DFT results

## B2 Fe1 Re2 in Immm, treated as non-magnetic
r2SCAN results
crystal density: 15.21 g/cm3
energy of cohesion: 6.60 eV/atom
D(E_F): 0.685 per eV per atom

## La1 O3 Sc1 in R-3c
r2SCAN results
magnetization M: 0.0 Bohr magnetons per atom